Computed values

Crystal  Symmetry  Method  Remark  Bulk over shear modulus  Longitudinal sound speed [km/s]  Transverse sound speed [km/s]  Mean sound speed [km/s]  Debye temperature [K]  Minimum lattice thermal conductivity [W/(m K)]
Ru₂NbSn  I4/mmm, no. 139  DFT-r2SCAN  metallic, and in good metals electrons carry most of the heat  2.48  5.78  2.96  3.32  391  1.0
VRuIr₂  Ama2, no. 40  DFT-r2SCAN  metallic, and in good metals electrons carry most of the heat  1.79  5.97  3.38  3.75  468  1.2